DFT results

PBEsol gives Cs substituting for Rb in RbCaH2F (P4/mmm) (1 in 6) a substitution energy of -0.11 eV.